Calculated properties

When CuZnAsSe4 (I-4) is calculated with an independent-particle absorption spectrum (r2SCAN+rVV10, shifted to HSE06's gap), the maximum theoretical power conversion efficiency (PCE) of a solar absorber layer 100 nm thick is 23.3 %, the birefringence at 589 nm is 0.154, the optical constant n at 589 nm is 3.08 and the calculated absorption onset relative to the band gap is 0.11 eV.